Within SevenNet-l3i5 (machine-learned potential), VTi3C2Si2 in Pmm2, #25 is found to have a bulk modulus of 166 GPa.

Within r2SCAN, Rb4PI in R-3m, #166 (remark: without LO-TO splitting) is found to have a top optical phonon of 194 cm-1.

Sn2PtS6 in P-3m1, #164 (on the lattice of Sn2PtSe6) was studied in HSE06, where its calculated band gap equals 1.39 eV.

Within rMS-RPBEl, Sc2Se in P63/mmc is found to have a density of states within about 0.2 eV of the Fermi level of 1.733 states/eV per atom.

WSi2C3 in Imm2 was studied in r2SCAN (remark: without LO-TO splitting), where its top optical phonon equals 783 cm-1.

LiMgTeI in P3m1, #156 was studied in PET-OMAD-S (machine-learned potential), where its volume equals 29.7 Å³/atom.

ordered In0.125Ga0.625Al0.25As in R3m, #160 was studied in r2SCAN, where its volume equals 23.5 Å³/atom.

Ba2CaSnSe3S in Pm, #6 was studied in PBEsol (remark: without LO-TO splitting), where its top optical phonon equals 193 cm-1.

ordered In0.25Al0.75P0.75Sb0.25 in P3m1, #156 was studied in TASK, where its mean electron mass equals 0.36 m_e.

Within EAM (force field), Pt2Cu3Ni3 in Fmmm is found to have a bulk modulus of 190 GPa.

SnSTe in P21/c, #14 was studied in rVV10, where its energy of formation equals -0.22 eV/atom.

Within PET-OMat-S (machine-learned potential), ScNiCoIn in F-43m, #216 (on the lattice of ScIrCoIn) (remark: without LO-TO splitting) is found to have a top optical phonon of 223 cm-1.

Within LDA, As2Te2Se in Immm, #71 is found to have a volume of 25.3 Å³/atom.

LuScHf2Ge8 in Cm was studied in BEEF-vdW, where its density of states within about 0.4 eV of the Fermi level equals 0.315 states/eV per atom and its energy of mixing from ScHfGe4 and LuHfGe4 in the Amm2 structure equals 3.476 meV/atom.

Within PBEsol, NaMnSb in P4/nmm, #129 is found to have a net moment of 0.00 μB/atom.

Within HSE06, ordered In0.6Ga0.4P0.8As0.2 in Imm2, #44 is found to have a longest distance from In to its first shell of neighbours of 2.603 Å.